DFT results

Q: What does mBEEF give for B3Al4P3As4 (R3m, No. 160) (remark: doubtful: it includes the strain energy of another functional's geometry)?
A: The formation enthalpy is -0.26 eV per atom.

Task: estimate the r²SCAN+D3(BJ)-ATM result for Ga3AlIn2P6 (P1, No. 1) (remark: doubtful: it includes the strain energy of another functional's geometry).
Answer: formation enthalpy -0.49 eV per atom

Task: estimate the TM result for InRbF2Cl2 (P4/mmm, No. 123).
Answer: formation enthalpy -2.18 eV per atom

Task: estimate the PET-MAD-S 1.6+D3(BJ) (machine-learned potential) result for As3PTe6 (Cm, No. 8).
Answer: formation enthalpy 0.02 eV per atom

Task: estimate the HSE result for In2NP (R3m, No. 160).
Answer: formation enthalpy 0.07 eV per atom

Q: What does vdW-DF2 give for CdWS4 (I41/a) (remark: doubtful: it relaxed to a cell whose proportions differ from the given one's by over 8%)?
A: The formation enthalpy is -0.78 eV per atom.

Q: What does PET-OMat-S (machine-learned potential) give for AcK2SbS4 (P2/m, No. 10)?
A: The formation enthalpy is -1.28 eV per atom.

Q: What does WC give for SnZrY (P4/nmm, No. 129) (remark: doubtful: it includes the strain energy of another functional's geometry)?
A: The formation enthalpy is -0.68 eV per atom.